First-principles data

Q: What does hybrid DFT (HSE06) give for a (10$\bar{1}$1)-oriented surface of rhombohedral Sn$_{2}$Ni$_{3}$ (space group R$\bar{3}$m) (13.2 Å film)?
A: The density of electronic states g(E) within roughly 0.2 eV on either side of the Fermi level is 0.452 states/eV per atom.

Task: estimate the DFT (r2SCAN) result for neutral $\mathrm{V_{Ge}}$ (site 4 of 10) in monoclinic Ge$_{10}$SiC (space group Cm) (36-atom cell) (remark: doubtful: the result may have an error that comes from the set-up or the analysis).
Answer: average outward displacement of the defect's nearest neighbors 0.541 Å

Task: estimate the DFT (r2SCAN) result for a (311)-oriented surface of fluorite CaF$_{2}$ (16.3 Å film).
Answer: computed band gap 6.6 eV
As measured, bulk CaF2 (Fm-3m) has a band gap of 12.0 eV (approximate value).

Q: What does hybrid DFT (HSE06) give for a (10$\bar{1}$0)-oriented surface of trigonal WV$_{2}$ (space group P$\bar{3}$m1) (14.7 Å film)?
A: The work function is 3.9 eV.

Task: estimate the r2SCAN+SOC result for neutral $\mathrm{V_{S}}$ (3-fold site) in tetragonal PdTi$_{4}$S$_{8}$ (space group I$\bar{4}$m2) (26-atom cell).
Answer: computed electronic gap between occupied and empty levels 0.000 eV

Q: What does DFT (PBEsol) give for Ag substituting for Ni (next to 1 Co and 11 Ni) in CoNi8 (space group I4/mmm) (1 in 24)?
A: The a is 7.402 Å, the c-axis length is 3.489 Å, the average nearest-neighbor distance at the 12-coordinate dopant site is 2.521 Å and the volume change per atom is 2.299 %.

Q: What does DFT (LDA) give for a vanadium atom occupying a Zr lattice site (12-fold site) in tetragonal Zr$_{5}$Te$_{4}$ (space group I4/m) (1 in 15)?
A: The density of electronic states g(E) within roughly 0.4 eV on either side of the Fermi level is 0.646 states/eV per atom.

Q: What does DFT (PBEsol) give for neutral $\mathrm{O_{i}}$ in orthorhombic In$_{3}$RhMg$_{2}$ (space group Pmma) (24-atom cell, from the pure elements)?
A: The defect formation enthalpy ΔH$_{f}$ is -1.5 eV.

Q: What does hybrid DFT (HSE06) give for a (001)-oriented surface of monoclinic ZrHg$_{3}$Se$_{2}$Br$_{6}$ (space group P2$_{1}$/c) (6.8 Å film)?
A: The computed band gap is 2.5 eV.

Q: What does DFT (PBEsol) give for neutral $\mathrm{H_{i}}$ in tetragonal Ga$_{2}$Pt$_{9}$Y (space group P4/mmm) (24-atom cell, from the pure elements)?
A: The defect formation enthalpy ΔH$_{f}$ is 0.0 eV.

Task: estimate the DFT (r2SCAN) result for V6Zn2N (space group P4/mmm).
Answer: density of electronic states g(E) within roughly 0.4 eV on either side of the Fermi level 0.826 states/eV per atom

Task: estimate the rVV10 result for hexagonal Ni$_{2}$PTe$_{2}$ (space group P6$_{3}$/mmc).
Answer: density of electronic states g(E) within roughly 0.2 eV on either side of the Fermi level 0.639 states/eV per atom, shear modulus (VRH average) 8.35 GPa, modulus of elasticity (Hill average) 23.54 GPa, elastic tensor component C$_{11}$ 79.56 GPa, elastic tensor component C$_{12}$ 50.31 GPa and elastic tensor component C$_{13}$ 39.46 GPa

Task: estimate the DFT (PBEsol) result for neutral $\mathrm{Fe_{Co}}$ in tetragonal Co$_{2}$Fe$_{3}$ (space group I4/mmm) (25-atom cell, Fe-rich).
Answer: defect formation enthalpy ΔH$_{f}$ -0.1 eV

Q: What does DFT (PBEsol) give for the (100) surface of Sr2As (space group I4/mmm) (4.8 Å film)?
A: The work function is 2.2 eV.

Q: What does r2SCAN+D3(BJ)-ATM+SOC give for Bi substituting for Sb in Y2Sb (space group I4/mmm) (1 in 10) (remark: doubtful: it includes the strain energy of another functional's geometry)?
A: The substitution energy is 0.7 eV.

Task: estimate the mBEEF result for a (10$\bar{1}$0)-oriented surface of trigonal PbCs$_{2}$F$_{6}$ (space group P$\bar{3}$m1) (11.1 Å film).
Answer: computed minimum direct energy gap 4.618 eV

Q: What does SevenNet-0 (machine-learned potential) give for HfNbInC (space group P-3m1) (remark: without LO-TO splitting)?
A: The maximum zone-center phonon frequency (no LO-TO splitting) is 555 cm⁻¹.

Q: What does DFT (LDA) give for neutral $\mathrm{V_{Zn}}$ in monoclinic ZnRhY$_{6}$ (space group C2/m) (32-atom cell, from the pure elements) (remark: doubtful: it includes the strain energy of another functional's geometry)?
A: The defect formation enthalpy ΔH$_{f}$ is 0.9 eV.

Q: What does DFT (r2SCAN) give for $\mathrm{As_{O}}$ in tetragonal MgSeO$_{4}$ (space group I$\bar{4}$) (1 in 16)?
A: The net spin magnetic moment per cell is 1 μB and the largest on-site spin moment is 0.460 μB.

Q: What does DFT (PBEsol) give for I substituting for S in CuCNS (space group P63mc) (1 in 8)?
A: The substitution energy is 2.2 eV.

Q: What does N12 give for tetragonal NbGdO$_{4}$ (space group I4$_{1}$/a)?
A: The largest on-site spin moment is 6.752 μB.

Q: What does mBEEF give for a (11$\bar{2}$0)-oriented surface of trigonal Cd$_{3}$MgSTe$_{3}$ (space group P3m1) (6.7 Å film)?
A: The valence band maximum below the vacuum level is 5.9 eV.

Task: estimate the hybrid DFT (HSE06) result for $\mathrm{Pt_{Ti}}$ in cubic NbTiBa$_{2}$O$_{6}$ (space group Fm$\bar{3}$m) (1 in 4) (remark: doubtful: a missing or small moment may come from starting with too little spin, or none).
Answer: density of electronic states g(E) within roughly 0.4 eV on either side of the Fermi level 0.162 states/eV per atom

Q: What does r2SCAN+rVV10 give for neutral $\mathrm{V_{Au}}$ in tetragonal AuGeAs$_{2}$ (space group I$\bar{4}$2d) (32-atom cell)?
A: The density of electronic states g(E) within roughly 0.4 eV on either side of the Fermi level is 0.440 states/eV per atom.